Calculated properties

GGA-PBEsol predicts that a substitutional Fe impurity at the Mn site (FeMn) in tetragonal Ir3Mn in I4/mmm (sublattice concentration 1/8) has a density of states within about 0.4 eV of the Fermi level of 0.915 states/eV per atom, a spin polarisation near the Fermi level of -2.12 %, a net spin moment of the cell of 0.288 μB and a largest spin moment on one atom of 2.490 μB.

TM gives monoclinic Ga5InMg6 in C2/m a density of states within about 0.4 eV of the Fermi level of 0.353 states/eV per atom.

PBEsol+SOC predicts that NiAs-type AlP in P6_3/mmc has a density of states within about 0.4 eV of the Fermi level of 0.186 states/eV per atom.

GGA-PBEsol predicts that orthorhombic Be2FeRuSi2 in Amm2 (remark: doubtful: it relaxed to a cell whose proportions differ from the given one's by over 8%) has a density of states within about 0.4 eV of the Fermi level of 0.142 states/eV per atom and an energy of mixing from BeRuSi and BeFeSi in the I4mm structure of 30.66 meV/atom.